Computed values

Q: What does HSE06 on r2SCAN geometries give for an O atom (bonded to 1 In, 1 Ga and 1 Zn; 3.74 Å from the defect) at an O vacancy (charge 0; the missing O was bonded to 1 In and 3 Zn; nearest metals Zn at 1.6 Å, In at 1.6 Å, Zn at 2.3 Å, Zn at 3.0 Å and Zn at 3.1 Å) in low-density amorphous InGaZnO₄ (4.75 g/cm³) (remark: such values missed their lab check; a learned potential made the glass; includes a lasting rearrangement of the glass)?
A: The ¹⁷O NMR quadrupolar coupling parameter C_Q is 5.07 MHz.